{"compound": "LiAgBr2", "space_group": "P-4m2", "method": "r2SCAN+rVV10", "calculated band gap [eV]": 2.76}
{"compound": "Cs2CaF4", "space_group": "I4/mmm", "method": "HSE06", "calculated band gap [eV]": 8.19}
{"compound": "KCuZnTe2", "space_group": "I-4m2", "method": "HSE06", "calculated band gap [eV]": 1.96}
{"compound": "KBaBi", "space_group": "P-62m", "method": "HSE06", "calculated band gap [eV]": 0.78}
{"compound": "PdGeS", "space_group": "Pmn21", "method": "HSE06", "calculated band gap [eV]": 0.00}
{"compound": "SrBr2F", "space_group": "I4/mmm", "method": "r2SCAN+rVV10", "calculated band gap [eV]": 2.03}
{"compound": "radium sulphide", "space_group": "Cmcm", "method": "HSE06", "calculated band gap [eV]": 3.14}
{"compound": "chalcopyrite cadmium tin diphosphide", "space_group": "I-42d", "method": "HSE06+D3", "calculated band gap [eV]": 1.37, "experiment": "band gap = 1.16 eV (300 K, reflectance spectra)"}
{"compound": "LiSnAsTe", "space_group": "Pca21", "system": "start: r²SCAN", "method": "GW (G₀W₀@r2SCAN)", "calculated band gap [eV]": 1.84}
{"compound": "Cs2Li6SeS3", "space_group": "Cm", "method": "HSE06", "calculated band gap [eV]": 4.08}
{"compound": "ZrIBr", "space_group": "Pmn21", "method": "rev-vdW-DF2", "calculated band gap [eV]": 0.17}
{"compound": "SnWO3F2", "space_group": "P1", "method": "HSE06", "calculated band gap [eV]": 2.25}